Formula & Symmetry & System & Theory & Cell volume per atom [Å^3/atom] \\
\hline
InGaN$_{2}$ & P3m1 & ε_[0001] = -1%, uniaxial & PET-OMAD-S (machine-learned potential) & 13 \\
Mg$_{3}$VRh$_{4}$ & P4/mmm & - & MACE-MPA-0 (machine-learned potential) & 15 \\